{"compound": "a-InGaZnO4 at a low density of 5.53 g/cm³", "system": "In atom (with a share of the trapped electrons; neighbours O at 2.18, 2.20, 2.22 and 2.25 Å; nearest metal In at 2.80 Å; 2.76 Å from the defect) at interstitial H (charge -1; as a hydroxyl; nearest metals Ga at 2.4 Å, In at 2.6 Å, In at 2.8 Å, Ga at 2.8 Å and In at 2.8 Å)", "method": "LAK on r2SCAN geometries", "remark": "such values missed their lab check, which had only other elements; a learned potential made the glass; the structure isn't a minimum in HSE06; metals trap two of the electrons, and in HSE06 such forms are almost never as stable as charge +1; includes a lasting rearrangement of the glass", "¹¹⁵In C_Q [MHz]": -195, "EFG asymmetry parameter η": 0.50}